Calculated properties

PBEsol gives the (100) surface of V2TiMoO8 (space group Cmm2) (9.7 Å thick) a net moment of 0.1 μB per atom.
r2SCAN predicts that the Mn$_{3}$Ge(10$\bar{1}$1) surface (space group P6$_{3}$/mmc, No. 194) (9.0 Å thick film) (remark: doubtful) has a work function of 3.9 eV.
HISS+SOC gives the (010) surface of Cu2CdGeS3Te (space group Cm) (11.9 Å film) an ionization potential of 6.5 eV.
LDA predicts that the MnAuCuAl(110) surface (space group F$\bar{4}$3m, No. 216) (4.3 Å thick film) has a calculated band gap of 0.0 eV.